- Hf6Zr3N (Cmc21): r²SCAN+rVV10 G 67 GPa, Young's modulus 170 GPa
- ThCr2Si2-type Co2LaP2: DFT (r2SCAN) G 63 GPa, Young's modulus 162 GPa
- HfPb2F8 (C2/m): DFT (r2SCAN) G 13 GPa, Young's modulus 36 GPa
- NiZnGa (P42/mmc): r²SCAN+rVV10 G 59 GPa, Young's modulus 152 GPa
- LaPtAu (Pmma): r²SCAN+rVV10 G 27 GPa, Young's modulus 75 GPa
- Al3CoY10 (P63/mmc): r²SCAN+rVV10 G 22 GPa, Young's modulus 58 GPa
- AgBaP (P63/mmc): DFT (r2SCAN) G 36 GPa, Young's modulus 88 GPa
- SrPt3Cu2 (P6/mmm): r²SCAN+rVV10 G 70 GPa, Young's modulus 184 GPa
- AlRu48W15 (Fmm2): DFT (r2SCAN) G 160 GPa, Young's modulus 413 GPa
- HgCa2 (Pnma): r²SCAN+rVV10 G 14 GPa, Young's modulus 36 GPa
- Be15AgGe16P32 (P-4): DFT (r2SCAN) G 57 GPa, Young's modulus 142 GPa
- La15Cu16AlO48 (R3): r²SCAN+U G 80 GPa, Young's modulus 208 GPa